With MACE-MPA-0 (machine-learned potential), we obtain for YCo2Ag [P4/mmm] (on the lattice of ScCo2Ag) (remark: without LO-TO splitting) a highest optical phonon frequency at Γ of 260 cm^-1.